Calculated properties

DFT (PBEsol) run on Ru in Fm-3m, under a constant hydrostatic pressure of 4 GPa, in tension along [111], other stresses relaxed, stress and strain counted from the hydrostatic state (remark: past the first instability in r2SCAN) finished: true tensile stress (at 20% tensile strain) = 57.9 GPa, true tensile stress (at 22.5% tensile strain) = 57.3 GPa, true tensile stress (at 25% tensile strain) = 55.8 GPa
ωB97M-V//ωB97X-D3(BJ) run on the gas-phase dissociative ionization e⁻ + Hf(NMe2)3(NEtMe) → Hf(NMe2)2(NEtMe) + NMe2⁺ (rearranged) + 2 e⁻ (remark: not checked against measurements) finished: thermochemical threshold energy at 0 K = 9.95 eV
DLPNO-CCSD(T)/CBS//B3LYP-D4 plus ωB97M-V/SMD solvation run on aqueous Si(GeH3)(OH)2-GeH3 + HF reaction (Si–Ge cleavage, SiGe cluster model), no further explicit waters, etchant at 1 mol/L, direct path with no adduct (remark: this method missed its lab check; ωB97M-V's barriers for Ge and SiGe are far above those from measured etch rates) finished: Gibbs energy barrier at 25 °C (largest rise from the reactants or any minimum reached first) = 172.9 kJ/mol, log10 of the Eyring rate per bond in s⁻¹ (25 °C, 1 mol/L of etchant) = -17.5
r2SCAN+rVV10 run on freestanding ZrO2 membrane with (001) faces and 6 cation layers, derived from the monoclinic P21/c polymorph, with 3 H2O taken up on each face per 27 Å² cell (remark: not checked against measurements) finished: mean bond length of H2O bound to 1 cation (at the surface) = 2.44 Å, mean Bader charge of H2O bound to 1 cation (at the surface) = -0.03 e
rev-vdW-DF2//r2SCAN+rVV10 run on Si(100)-(2×1) slab fully Br-capped at the dimers, one Br per dimer atom, etch step (*Si)2(*SiBr)SiBr + F(g) → (*Si)2SiBrF + *SiBr• (F• breaking the Si-Si dimer bond), 1.18 nm² cell (remark: not checked against measurements) finished: adsorption energy before reaction (negative if bound) = -1.23 eV, reaction energy (from the separated reactants to the product, at the best site found) = -3.75 eV
HISS run on V_O–2F complex near the HfSiO4/Si(001) interface, 0.4 Å into the amorphous HfSiO4 from interface 1, the upper (001) face of Si against HfSiO4 (remark: one site in one model; shallow levels aren't counted) finished: stable charge across the gap of Si = 0.00 e
r2SCAN on HSE06 geometries run on β-Ga2O3 in C2/m, F on O's site next to Li on Ga's site, charge +1, spin 1, on the Ga site with 4 O at a mean 1.84 Å and the O site with 3 Ga at a mean 1.91 Å, about Cs symmetry, nucleus: O with 3 Ga at 1.85 to 2.00 Å, 2.48 Å from the atom with the most spin, mean of 2 alike (remark: in a test radical the isotropic part was over 25% off the all-electron value) finished: isotropic ¹⁷O hyperfine coupling a = -21.4 MHz, axial ¹⁷O hyperfine coupling b (A∥ = a + 2b) = -14.8 MHz
CCSD(T)//ωB97X-D3(BJ) run on gas-phase dissociative electron attachment e⁻ + PtMe3(NH2) → PtMe3⁻ + NH2 (remark: not checked against measurements) finished: thermochemical threshold energy at 0 K = 0.56 eV
ωB97M-V/C-PCM//B3LYP-D4 run on H3PO4-promoted hydrolytic cleavage of the SiF2-NH bond (Si–N) in cyclic SiF2NH(SiH2NH)2 (a cluster model for silicon nitride) in water, 3 further explicit waters, etchant at 1 mol/L, associative path (remark: this method missed its lab check) finished: Gibbs energy of the fourth transition state relative to the separated reactants (2 H transfers, 25 °C) = 27.2 kJ/mol, Gibbs energy of the fourth intermediate relative to the separated reactants (adduct, 25 °C) = -40.5 kJ/mol, Gibbs energy of the fifth transition state relative to the separated reactants (Si-O breaks and 3 H transfers, 25 °C) = 44.9 kJ/mol, Gibbs energy of the fifth intermediate relative to the separated reactants (adduct, 25 °C) = 25.4 kJ/mol, Gibbs energy of the sixth transition state relative to the separated reactants (H transfer, 25 °C) = 31.7 kJ/mol, Gibbs energy of the sixth intermediate relative to the separated reactants (adduct, 25 °C) = 12.9 kJ/mol
rev-vdW-DF2 run on atomic H adsorbed on Si-terminated PtSi(011) (axes b < a < c) precovered with 6.3 I per nm², 1.58 nm² cell (remark: the surface itself rearranges) finished: shortest bond from adsorbate H to surface Pt = 1.61 Å
rev-vdW-DF2 run on single substitutional Sc impurity in the surface plane of Pd(111) (remark: this method missed its lab check on pure metals) finished: substitution energy (Sc taken from solid Sc, Pd returned to solid Pd) = -3.56 eV, segregation energy (from the like site 4.5 Å deep, negative if this site is favored) = 0.25 eV
ωB97M-V//r2SCAN+rVV10 run on hydroxylated hexagonal La2O3(0001), with 10.0 OH per nm², reaction O-H* + ZrCp(NMe2)3 → O-Zr(C5H5)(NMe2)2* + HNMe2 (first ligand exchange), 1.20 nm² cell (remark: r2SCAN+rVV10 missed its lab check on barriers; the path ends above the lowest product, and the step's own rise may be far lower) finished: overall barrier (largest rise from any state to a later one, desorption included) = 0.56 eV
r2SCAN meta-GGA run on amorphous InGaO_x (In/Ga = 1/1), O atom (bonded to 1 In and 2 Ga; 2.90 Å from the defect) at an O vacancy with one H 3.7 Å away (charge -1; as H on metal; the missing O was bonded to 1 In and 2 Ga; the metals nearest to the vacant site are In at 1.5 Å, In at 2.0 Å, In at 2.4 Å, In at 3.3 Å and Ga at 3.3 Å) (remark: such values missed their lab check; a learned potential made the glass; it may ionize in a larger cell; metals trap two of the electrons, and in HSE06 such forms are almost never as stable as charge +1) finished: quadrupole coupling C_Q of ¹⁷O = 5.53 MHz, field-gradient asymmetry η = 0.54
r2SCAN ΔSCF on r2SCAN+rVV10 geometries run on hydroxylated α-cristobalite SiO2(101) (single silanols, 4.9 OH/nm²), Cl atom (in C3H9ClSbSeSi; bonded to Sb) of the adsorbed product of the step O-SbCl2* + Se(SiMe3)2 → O-SbCl(Se(SiMe3))* + SiMe3Cl (earlier: SbCl3 binds at O-H and loses Cl as HCl), coverage 0.61 per nm² (remark: its lab check passed, but had no case like this; the product may have lower forms; less sure, as electrons probably drifted into a level that the hole pulls down) finished: core-level Cl 2p3/2 binding energy (from the vacuum level of the adsorbate-free surface, calibrated to one measured line) = 204.44 eV
LC-ωPBE-D3(BJ)/SMD//B3LYP-D4 run on aqueous reaction Si(NHSiH3)2(NH2)-NHSiH3 + HF + H3PO4 (Si–N cleavage, silicon nitride cluster model), 3 further explicit waters, etchant at 1 mol/L, its parts already together, associative path (remark: this method missed its lab check) finished: Gibbs energy of the product complex relative to the separated reactants (25 °C) = -89.7 kJ/mol
r2SCAN meta-GGA run on La on Cu's site in amorphous Cu50Zr50, mean over sites (remark: not checked against measurements; a learned potential made the glass) finished: substitution energy (against bulk La and bulk Cu) = 1.74 eV
RPBE//rev-vdW-DF2 run on reaction Ru(acac)2(CO)2* → Ru(acac)2(CO)* + CO* on Al-terminated RuAl(100), acac: acetylacetonate (remark: this method puts whole depositions too far uphill) finished: reaction energy (each species adsorbed separately) = -0.57 eV
ωB97X-D3(BJ) run on gas-phase protolysis Co(EtCp)2 + HCl → Co(EtCp)Cl + EtCpH, EtCpH: 1-ethylcyclopentadiene finished: reaction entropy at 298 K and 1 bar = 83.6 J/(mol K), zero-point contribution to the reaction enthalpy = 7.7 kJ/mol
PBEsol on HSE06 geometries run on alpha-Al2O3 in R-3c, Ga on Al's site next to interstitial H, charge 0, spin 1/2, about C3 symmetry (remark: this charge is never the stable one) finished: net spin on all the Al atoms = 0.02 electrons, net spin on all the Ga atoms = 0.01 electrons, net spin on all the H atoms = 0.59 electrons, net spin on all the O atoms = 0.39 electrons
r2SCAN+rVV10 run on antipolar orthorhombic (Pbca) Hf0.25Zr0.75O2 doped with 12.5 cat.% Y, charge-compensated by oxygen vacancies on 3.12% of the O sites, stress-free, one quasi-random Zr21Hf7Y4O62 cell finished: mean Bader charge of Y = 2.25 e, mean Bader charge of Zr = 2.68 e, mean Bader charge of Hf = 2.72 e, mean Bader charge of O = -1.36 e
ωB97M-V/SMD//B3LYP-D4 with 12 explicit outer waters run on neutral complex [Pb(C2H3O2)2(H2O)] in water, roughly square pyramidal, singlet, ligand bound by 4 carboxyl O; ligand, in any protonation state: acetate finished: total intrinsic atomic orbital charge on the outer waters = -0.16 e
optB88-vdW//rev-vdW-DF2 run on CCCH2CH2C(O)O on Ir(100) (remark: the same calculation in rev-vdW-DF2 missed its lab check) finished: formation energy (against CH4(g), H2O(g) and H2(g)) = 4.42 eV
r2SCAN+rVV10 run on (001)-oriented polar orthorhombic Hf0.5Zr0.5O2 (space group Pca2_1) between short-circuited (110)-oriented molybdenum electrodes, 8 cation planes thick, ordered alloy, bcc Mo strained to fit the film, abrupt single-domain model, polarization counted from cubic fluorite, with Al in place of the metal of the electrode's first plane at its top interface, polarized away from the top interface, planes counted from the interface that the polarization points away from (remark: not checked against measurements; an electrode reconstructed) finished: out-of-plane polar cation-anion offset in cation plane 2 = 0.28 Å, out-of-plane polar cation-anion offset in cation plane 3 = 0.29 Å, out-of-plane polar cation-anion offset in cation plane 4 = 0.30 Å, out-of-plane polar cation-anion offset in cation plane 5 = 0.30 Å, out-of-plane polar cation-anion offset in cation plane 6 = 0.30 Å, out-of-plane polar cation-anion offset in cation plane 7 = 0.29 Å
G0W0@ωB97X-D3(BJ)//ωB97X-D3(BJ) run on gaseous GeF4(thf), name: tetrafluoro(tetrahydrofuran)germanium (remark: not checked against measurements) finished: binding energy of occupied level 18 (counted from the highest, with levels of like energy grouped) = 20.9 eV, binding energy of occupied level 19 (counted from the highest, with levels of like energy grouped) = 21.1 eV, binding energy of occupied level 20 (counted from the highest, with levels of like energy grouped) = 25.0 eV, binding energy of occupied level 21 (counted from the highest, with levels of like energy grouped) = 26.2 eV, binding energy of occupied level 22 (counted from the highest, with levels of like energy grouped) = 33.4 eV, binding energy of occupied level 23 (counted from the highest, with levels of like energy grouped) = 35.6 eV
r2SCAN + Boltzmann transport run on CoYGe2 in Cmcm, #63 (remark: this method missed its lab check) finished: phonon-limited resistivity at 295 K (along a) = 17.4 μΩ cm, phonon-limited resistivity at 295 K (along b) = 59.3 μΩ cm, phonon-limited resistivity at 295 K (along c) = 13.9 μΩ cm, phonon-limited resistivity at 295 K (averaged over directions) = 20.5 μΩ cm
r2SCAN meta-GGA run on amorphous In-Ga-Zn oxide (In:Ga:Zn = 1:1:4), In atom (bonded to 4 O and 1 H; to 4 O without the defect; 2.06 Å from the defect) at interstitial H (charge -1; as H on metal; nearest metals In at 1.8 Å, In at 2.1 Å, Zn at 2.2 Å, Zn at 2.4 Å and Zn at 3.2 Å) (remark: such values missed their lab check, which had only other elements; a learned potential made the glass; usually not the lowest form at this charge) finished: quadrupole coupling C_Q of ¹¹⁵In = -140 MHz, field-gradient asymmetry η = 0.29
r2SCAN+rVV10//rev-vdW-DF2 run on the reaction CHCHCHC* + O* → CCHCHC* + OH* on Pt(111) (remark: not checked against measurements) finished: reaction energy (each species adsorbed separately) = -0.24 eV
DFT (PBEsol) run on β-Si3N4(0001) with 6.0 NH2/nm² and 6.0 NH/nm², band of the N-H stretch of hydrogen-bonded NH2 bonded to Hf and Si (the higher in wavenumber of 2 such; one mode per cell) at the reacting site after the step N-HfCl3* + NH3 → N-HfCl2(NH2)* + HCl (earlier: HfCl4 binds at N-H and loses Cl as HCl), 1.5 nm² cell (remark: the product may have lower forms) finished: mean length of the stretching bonds = 1.036 Å
LAK on r2SCAN geometries run on α-Ga2O3:Cl (R-3c) with Cl_O on 2.08% of O sites, 1.3×10²¹ cm⁻³, periodic array of neutral dopants, at the undoped r2SCAN lattice, no spin-orbit coupling (remark: the same calculation in HSE06 missed its lab check) finished: optical effective mass along c (undoped host with as many electrons in rigid bands) = 0.455 m_e, optical effective mass perpendicular to c (undoped host with as many electrons in rigid bands) = 0.430 m_e
DFT-LDA run on tetragonal P42/nmc HfO2 with La and P substituting 3.12% and 3.12% of the cations, respectively, stress-free, one quasi-random Hf30LaPO64 cell (remark: not checked against measurements; the tetragonal cell is distorted, and is tetragonal only on average) finished: calculated band gap (counting any defect levels) = 4.46 eV
rev-vdW-DF2 run on SiH2Cl2 adsorbed on Si-terminated NiSi2(111) precovered with 15.6 Ni per nm², 1.15 nm² cell (remark: this method missed its lab check on clean surfaces; an adsorbed state may be short-lived; it may split as it lands) finished: adsorption energy (negative if bound) = -1.84 eV
r2SCAN+rVV10 run on wurtzite Zn0.67Mg0.33O with Sn on 4.17% of the cation sites and compensating vacancies on 4.17% of the cation sites, stress-free, one quasi-random Zn28Mg16Sn2O48 cell, lowest unconstrained path found for polarization reversal in 48 formula units finished: volume per cation site (at the transition state) = 22.84 Å³, c/a ratio (at the transition state) = 1.355, calculated band gap (at the transition state) = 2.03 eV